Calculated properties

compound & symmetry & method & formation energy per atom [eV/atom] \\
\hline
ScGaAl2S6 & R3m & HSE06+D3 & -1.4 \\